{"compound": "TaVO3F4", "space_group": "Pm", "method": "r2SCAN", "net spin moment [μB per atom]": 0.00}